Simulation summary

[r2SCAN meta-GGA] hexagonal RbHg3Te (space group P-6m2, hexagonal): atomic volume = 36 Å³/atom
[HSE06 hybrid DFT] orthorhombic Ca3BN3 (space group Cmcm, orthorhombic): theoretical VBM–CBM gap = 1.9 eV
[PBEsol+U+V] AgCrF3 (space group C2/c), element: Cr: average Hubbard interaction ⟨U⟩ by the linear-response (LR) method = 6.85 eV, average intersite interaction V with the ligands from linear-response theory = 1.07 eV, d-state share of the valence band edge calculated with PBEsol+U+V = 68 %
[r²SCAN+rVV10] monoclinic LiCuO2 (space group C2/c, monoclinic): theoretical direct band gap = 1.15 eV
[r²SCAN+U] triclinic Ni9O10 (space group P-1, triclinic): atomic volume = 9 Å³/atom
[HSE06 hybrid DFT] TlSe-type KInS2: net spin moment = 0.0 μB per atom
[r2SCAN meta-GGA] cubic Ba2CuSbO6 (space group Fm-3m, cubic): atomic volume = 13 Å³/atom
[r²SCAN+rVV10] orthorhombic Tl2TeS3 (space group Pnma, orthorhombic): net spin moment = 0.0 μB per atom
[DFT (PBE)] Cr2PSe3Br3 (space group Cc): maximum atomic magnetic moment μ_max = 2.84 μB, μ_0M_s = 0.30 T, min(E_non-FM) − EFM = 20 meV per magnetic atom
[r2SCAN meta-GGA] Rb2Pb2O3 (space group I213): r2SCAN-calculated ε_inf = 4.51
[r2SCAN meta-GGA] BaPtGe2Sb (space group I4mm): E_f = -0.7 eV atom⁻¹
[r2SCAN meta-GGA] cubic Li3P (trilithium phosphide) (space group Fm-3m, cubic): net spin moment = 0.0 μB per atom
[r2SCAN meta-GGA] hexagonal Cs3PbO3I (space group P63/m, hexagonal): E_f = -1.4 eV atom⁻¹
[r2SCAN meta-GGA] monoclinic Na3CuF5 (space group C2/c, monoclinic): ρ_calc = 3.33 g/cm^3, cohesion energy = 3.80 eV atom⁻¹
[HSEsol] monoclinic Cs2SiS3 (space group C2/m, monoclinic): E_f = -1.3 eV atom⁻¹
[r²SCAN+rVV10] orthorhombic Cs2PtBi2 (space group Cmcm, orthorhombic): atomic volume = 40 Å³/atom
[r2SCAN meta-GGA] monoclinic Tl3ScF6 (space group Cc, monoclinic): ρ_calc = 6.99 g/cm^3, energy above the lowest-energy combination of other phases = 17 meV/atom, cohesion energy = 4.41 eV atom⁻¹
[r²SCANh] tetragonal MgZnBe2Se4 (space group I-42m, tetragonal): theoretical VBM–CBM gap = 3.8 eV
[DFT (PBE)] monoclinic Tl3GaF6 (space group C2/c, monoclinic): theoretical direct band gap = 4.16 eV
[PBEsol+DMFT at 600 K] hexagonal Li2CrO3 (space group P6122, hexagonal), double counting: following, kelvin: 600: share of the density of states projected onto magnetic ions at the poorer edge of that gap = 68 %
[r2SCAN meta-GGA] orthorhombic CdGeAsP (space group I212121, orthorhombic): ρ_calc = 5.07 g/cm^3, energy above the lowest-energy combination of other phases = 6 meV/atom, cohesion energy = 2.96 eV atom⁻¹
[r2SCAN meta-GGA] tetragonal Na2GaAlTe4 (space group I-42m, tetragonal): theoretical VBM–CBM gap = 1.1 eV
[r2SCAN meta-GGA] dolomite CaMg(CO3)2 (space group R-3): B0 = 99 GPa; vs measured: bulk modulus = 94.9 GPa (dolomite)
[DFT (PBE)] orthorhombic Sr2CuFeO4 (space group Fmmm, orthorhombic): net spin moment = 0.0 μB per atom
[a study of an altermagnet's splitting in HSE06 (with r²SCAN+U+rVV10's k-mesh correction)] orthorhombic FeInBr3 (space group Pnma, orthorhombic): average altermagnetic splitting ⟨ΔE⟩ from HSE06 = 0.005 eV
[r2SCAN meta-GGA] monoclinic MgTaIrPt (space group Cm, monoclinic): net spin moment = 0.0 μB per atom
[r2SCAN meta-GGA] LaAu2Bi (space group P63/mmc): E_f = -0.8 eV atom⁻¹
[HSE06 hybrid DFT] SrAc2S4 (space group Cc): theoretical direct band gap = 3.33 eV
[r²SCAN+U] monoclinic Nb2VO6 (space group P21/c, monoclinic): theoretical direct band gap = 0.61 eV
[r2SCAN meta-GGA] orthorhombic LuRhF8 (space group Cccm, orthorhombic): atomic volume = 15 Å³/atom
[r2SCAN meta-GGA] LiMg2AlO4 (space group I4/mmm): theoretical direct band gap = 6.34 eV
[DFT (PBE)] LiFeSiO4 (space group Pc): atomic volume = 13 Å³/atom